{"formula": "Co₃IrPd", "sg": "P2/m", "xc": "RPBE", "remark": "doubtful: it includes the strain energy of another functional's geometry", "enthalpy of formation [eV per atom]": 0.14}
{"formula": "ordered Hf₀.₅Zr₀.₅Sn₀.₅Ge₀.₅O₄", "sg": "Pmmm", "xc": "GGA-PBEsol", "enthalpy of formation [eV per atom]": -2.61}
{"formula": "MoW₂S₃Se₃", "sg": "Cm", "case": "two-dimensional crystal, 1-layer", "xc": "PET-OMat-S+D3(BJ) (machine-learned potential)", "enthalpy of formation [eV per atom]": -0.68}
{"formula": "alpha-CdSO₄", "sg": "Pmn2₁", "experiment": "formation enthalpy = -933 kJ/mol (orthorhombic, 298 K)", "xc": "PBE+D3", "enthalpy of formation [eV per atom]": -1.34}
{"formula": "GaCuSSe", "sg": "Cc", "xc": "PET-OMAD-S (machine-learned potential)", "enthalpy of formation [eV per atom]": -0.53}
{"formula": "Hf6CN5", "sg": "C2/m", "xc": "AM05", "remark": "doubtful: it includes the strain energy of another functional's geometry", "enthalpy of formation [eV per atom]": -1.89}
{"formula": "IrRh₃", "sg": "Pmm2", "xc": "GGA-PBE", "enthalpy of formation [eV per atom]": 0.03}
{"formula": "MgZn4CdO6", "sg": "Cm", "xc": "SevenNet-0 (machine-learned potential)", "enthalpy of formation [eV per atom]": -1.59}